Simulation summary

| compound | space group | case | method | remark | result |
|---|---|---|---|---|---|
| CuK5Sb2 | #166 | free carriers (electrons) | r2SCAN + SOC | - | Seebeck coefficient at 600 K (doping 1e+18 per cm³) -454 μV/K; Seebeck coefficient at 600 K (doping 1e+19 per cm³) -273 μV/K; Seebeck coefficient at 600 K (doping 1e+20 per cm³) -171 μV/K; Seebeck coefficient at 600 K (doping 1e+21 per cm³) -83 μV/K |
| AgNbO7Se2 | #63 | free carriers (electrons) | r2SCAN + SOC | - | Seebeck coefficient at 600 K (doping 1e+18 per cm³) -739 μV/K; Seebeck coefficient at 600 K (doping 1e+19 per cm³) -540 μV/K; Seebeck coefficient at 600 K (doping 1e+20 per cm³) -343 μV/K; Seebeck coefficient at 600 K (doping 1e+21 per cm³) -156 μV/K |
| ZnWO4 | C2/c | electrons | HSE06 + SOC | - | Seebeck coefficient at 600 K (doping 1e+18 per cm³) -746 μV/K; Seebeck coefficient at 600 K (doping 1e+19 per cm³) -548 μV/K; Seebeck coefficient at 600 K (doping 1e+20 per cm³) -351 μV/K; Seebeck coefficient at 600 K (doping 1e+21 per cm³) -163 μV/K |
| SrAg2GeSe4 | I222 | electrons | HSE06 + SOC | - | Seebeck coefficient at 600 K (doping 1e+18 per cm³) -487 μV/K; Seebeck coefficient at 600 K (doping 1e+19 per cm³) -294 μV/K; Seebeck coefficient at 600 K (doping 1e+20 per cm³) -129 μV/K; Seebeck coefficient at 600 K (doping 1e+21 per cm³) -73 μV/K |
| lutetium pyrogermanate (Lu2Ge2O7) | #12 | hole carriers | r2SCAN + SOC | The holes are so heavy that they may hop rather than move in bands, which the calculation assumes | Seebeck coefficient at 600 K (doping 1e+18 per cm³) 815 μV/K; Seebeck coefficient at 600 K (doping 1e+19 per cm³) 616 μV/K; Seebeck coefficient at 600 K (doping 1e+20 per cm³) 418 μV/K; Seebeck coefficient at 600 K (doping 1e+21 per cm³) 221 μV/K |
| Al2CS | #122 | free carriers (electrons) | HSE06 + SOC | - | Seebeck coefficient at 600 K (doping 1e+18 per cm³) -448 μV/K; Seebeck coefficient at 600 K (doping 1e+19 per cm³) -256 μV/K; Seebeck coefficient at 600 K (doping 1e+20 per cm³) -112 μV/K |
| Sc(NH3)Br3 | P-1 | holes | r2SCAN + SOC | - | Seebeck coefficient at 600 K (doping 1e+18 per cm³) 670 μV/K; Seebeck coefficient at 600 K (doping 1e+19 per cm³) 472 μV/K; Seebeck coefficient at 600 K (doping 1e+20 per cm³) 277 μV/K; Seebeck coefficient at 600 K (doping 1e+21 per cm³) 104 μV/K |
| CdHg2MgS4 | #121 | free carriers (electrons) | HSE06 + SOC | - | Seebeck coefficient at 600 K (doping 1e+18 per cm³) -356 μV/K; Seebeck coefficient at 600 K (doping 1e+19 per cm³) -172 μV/K; Seebeck coefficient at 600 K (doping 1e+20 per cm³) -54 μV/K |